Simulation summary

At the PBEsol on HSE06 geometries level, a F_{C} center in carbon (C) (space group Fd-3m) (charge -2, spin 1/2, about Cs symmetry, nucleus: C with 3 C at 1.46 to 1.48 Å, with the most spin) shows an isotropic ¹³C hyperfine coupling a of 107 MHz, an axial ¹³C hyperfine coupling b (A∥ = a + 2b) of 49.6 MHz and a net spin on the atom (in its Voronoi cell) of 0.414 electrons.
According to RPBE on rescaled rev-vdW-DF2 geometries, B diffusion into the Al/Sc-terminated Al3Sc(111) surface (1.1 × 10¹⁴ B atoms/cm², migration from the most favorable site no deeper than 2.15 Å to the most favorable one 2.15–4.3 Å deep) (remark: not checked against measurements; a host atom moved far off its site) has an overall barrier (without zero-point energy) of 1.76 eV.